Q: What does PBE give for Li2SrTaNbO7 (Cmmm)?
A: The volume is 12.2 Å³ per atom.

Task: estimate the MACE-MPA-0 (machine-learned potential) result for ordered W0.5Mo0.5O3 (P4/mmm) (P4/mmm ordering, 33% unlike pairs).
Answer: volume 14.3 Å³ per atom